Computed values

With DFT (LDA), we obtain for a neutral Ga vacancy (site 2 of 5) in Ga5AlN5As in P3m1 (48-atom cell, from the pure elements) (remark: doubtful: it includes the strain energy of another functional's geometry) an E<sub>form</sub> of 3.50 eV.